When Lu$_{4}$Pt$_{3}$ (No. 123) is calculated with DFT (r2SCAN), the E$_{form}$ is -1.1 eV per atom.
We ran DFT (r2SCAN) on Mg$_{4}$HfAl$_{3}$B$_{4}$ (No. 156) and found that its calculated density is 3.77 g cm⁻³, its cohesive energy of the solid is 4.31 eV per atom and its N(E$_{F}$) is 0.265 per eV per atom.